First-principles data

Fe-Co-Zn compound FeCo2Zn (No. 225) / DFT (r2SCAN) / DOS within ~0.4 eV of E_F 0.771 states/eV per atom / DOS spin polarization near E_F -58.95 % / largest single-site spin moment (m_max) 2.887 μB / element-resolved orbital moment for the most magnetic element 0.039 μB
BaSrCaIn2Sb4 (No. 8), superlattice with 1/1 periodicity / hybrid DFT (HSE06) / DOS within ~0.4 eV of E_F 0.155 states/eV per atom
MgCdY6Al4 (P4/mmm), 2 + 2 superlattice / DFT (r2SCAN) / DOS within ~0.4 eV of E_F 0.514 states/eV per atom
Ti6AlSn (P-6m2), 1 + 1 superlattice / DFT (PBEsol) / DOS within ~0.4 eV of E_F 1.108 states/eV per atom / G_Hill 36.61 GPa / aggregate Young's modulus Y (VRH) 100.0 GPa / ω_max(Γ) of the simulation cell 289.8 cm-1 / ν (Hill average) 0.366 / longitudinal wave velocity of the polycrystalline aggregate 5.688 km s⁻¹
NbVTe4 (P-3m1), 4 + 4 superlattice / rev-vdW-DF2 / DOS within ~0.4 eV of E_F 0.756 states/eV per atom / DOS spin polarization near E_F 16.67 % / largest single-site spin moment (m_max) 0.878 μB
Nd-Co-In compound NdCo2In (No. 51) / DFT (PBEsol) (remark: doubtful: the run may have ended in a false, metastable or unconverged electronic or spin state) / DOS within ~0.4 eV of E_F 2.605 states/eV per atom / DOS spin polarization near E_F 34.24 %
LaPd2SbP (No. 129) / DFT (PBEsol) / DOS within ~0.4 eV of E_F 0.377 states/eV per atom
Nb2V2PdIn (Cmm2), 2 + 2 superlattice / BEEF-vdW / DOS within ~0.4 eV of E_F 0.861 states/eV per atom
Au-Al-Sn compound AuAlSn (No. 59), superlattice with 2/2 periodicity / DFT (PBEsol) / DOS within ~0.4 eV of E_F 0.316 states/eV per atom
NbVReMoB4 (No. 38), superlattice with 2/2 periodicity / DFT (PBEsol) / DOS within ~0.4 eV of E_F 0.432 states/eV per atom
Mo2Ag2CuAl3 (P4mm) / DFT (PBEsol) (remark: doubtful: the average over energy may be far from the value at the Fermi level itself, and can even change the other way) / DOS within ~0.4 eV of E_F 0.613 states/eV per atom
NiSiGe (No. 123), superlattice with 2/2 periodicity / MVS / DOS within ~0.4 eV of E_F 0.275 states/eV per atom